First-principles data

Calculations on the substitutional carbon complex at sites B(-1,-2), B(-1,0), N(-1,-2) and N(-1,-3) in hexagonal boron nitride under an applied strain of (+1%, +1%) with PBE yield a total HR factor (S) of 2.71, a difference dipole moment of 17.3 D and a triplet level above the ground state of 1.42 eV.